LiVF3 (R-3); DFT-PBEsol; largest local spin magnetic moment μ_spin 2.289 μ_B
Li5VP2O9 (I4/mcm), ε_biax = -0.5% in the (100) plane; DFT-PBE; largest local spin magnetic moment μ_spin 1.839 μ_B; strain energy per atom 0.385 meV atom⁻¹; mean in-plane stress σ∥ (positive = tensile) -0.857 GPa